With MACE-MPA-0 (machine-learned potential), we obtain for Al4 As1 P3 (I-42m) (+1% biaxial strain in the (001) plane) a volume of 21.4 Å³/atom.
With PBE0, we obtain for Nb1 O5 Ta1 (Pm) (-0.75% uniaxial strain along [100]) a calculated smallest direct gap of 4.328 eV.